Calculated properties

| Formula | Case | Functional | Remark | Harmonic Gibbs free energy of adsorption at 10 Pa and 200 °C [eV] | Harmonic Gibbs free energy of adsorption at 10 Pa and 300 °C [eV] | Harmonic Gibbs free energy of adsorption at 10 Pa and 400 °C [eV] |
|---|---|---|---|---|---|---|
| CH₃CHCH₂ adsorbed on the Ir(100) surface | - | rev-vdW-DF2 | this method missed its lab check on binding energies | -0.38 | -0.11 | 0.15 |
| AlH₂F adspecies on the Al termination of NiAl(100) | - | optB88-vdW//rev-vdW-DF2 | the same calculation in rev-vdW-DF2 missed its lab check on binding energies | -1.29 | -1.04 | -0.79 |
| cyclo[C(CH2)CHCHCHCH] adsorbed on Al-terminated D023-ZrAl3(110) | - | RPBE//rev-vdW-DF2 | the same calculation in rev-vdW-DF2 missed its lab check on binding energies | 0.29 | 0.55 | 0.80 |
| Al(C₂H₅)₂(acac) adsorbed on Al-terminated Ni₂Al₃(101̄1) | acac: acetylacetonate | r2SCAN+rVV10//rev-vdW-DF2 | the same calculation in rev-vdW-DF2 missed its lab check on binding energies | -1.41 | -1.08 | -0.75 |
| AlHCl₂ on the (001) face of Al/Cu-terminated η2-CuAl in the b < c < a setting | - | RPBE//rev-vdW-DF2 | the same calculation in rev-vdW-DF2 missed its lab check on binding energies | -0.01 | 0.25 | 0.51 |
| CH2CNH adsorbed on Co/Si-terminated CoSi2(110) | - | r2SCAN+rVV10//rev-vdW-DF2 | the same calculation in rev-vdW-DF2 missed its lab check on binding energies | -1.24 | -0.95 | -0.67 |